Computed values

HfCrAgS4 (space group P2/m) was studied in HSE03, where its magnetic moment per atom equals 0.43 μB/atom.
Within DFT-LDA, alpha-MnTe (space group P63/mmc) (-4.5% uniaxial strain along [0001], other dimensions held) is found to have a magnetic moment per atom of 0.00 μB/atom.
FeRbCs2O3 (space group P2_13) was studied in r2SCAN meta-GGA, where its magnetic moment per atom equals 0.00 μB/atom.
NiMo2P (space group C2/m) was studied in GGA-PBE, where its magnetic moment per atom equals 0.00 μB/atom.